DFT results

IrRhMgO₆ (space group P3̄1c) / r2SCAN / volume: 10.2 Å³ per atom
VYSb₃ (space group Pbcm) / r2SCAN / volume: 24.3 Å³ per atom
CsSeH (space group P21/m) / r2SCAN+rVV10 / volume: 28.3 Å³ per atom
AcPaHfS6 (space group P-31c) / r2SCAN+rVV10 / volume: 27.1 Å³ per atom
NaGe₂O₆As (space group C2/c) / r2SCAN / volume: 12.8 Å³ per atom
FeMoNb₆ (space group I4/mmm) / r2SCAN / volume: 16.9 Å³ per atom
In₃Pd₄Hf (space group I4/mmm) / r2SCAN / volume: 17.5 Å³ per atom
Ga₄Ni₂Zr₃ (space group C2/m) / r2SCAN / volume: 16.6 Å³ per atom
Ir₃Lu₅ (space group P6₃/mcm) / r2SCAN / volume: 21.6 Å³ per atom
AlPt₃Mn (space group C2/c) / r2SCAN / volume: 14.7 Å³ per atom
RuNiY₂ (space group Fm3̄m) / r2SCAN / volume: 19.5 Å³ per atom
N₂H₈CrF₅ (space group Pnma) / r2SCAN+U+rVV10 / volume: 7.9 Å³ per atom